According to MACE-MPA-0 (machine-learned potential), MoWVReS8 [Cm] (remark: doubtful: it includes the strain energy of another functional's geometry) has a ΔE$_{mix}$ vs. Imm2 W$_{2}$VReS$_{8}$ and Imm2 Mo$_{2}$VReS$_{8}$ of -0.608 meV atom⁻¹.